Calculated properties

With MACE-MPA-0 (machine-learned potential), we obtain for Zn6S2TeSe3 (P1) (-0.75% uniaxial strain along [001]) an E_strain of 0.305 meV atom⁻¹ and a stress along the uniaxial loading direction (positive for tension) of -0.550 GPa.
Calculations on cubic ordered Mg0.75Cd0.25Te (P-43m, No. 215) (-0.5% uniaxial strain along [111]) with r2SCAN yield an E_strain of 0.147 meV atom⁻¹ and a stress along the uniaxial loading direction (positive for tension) of -0.245 GPa.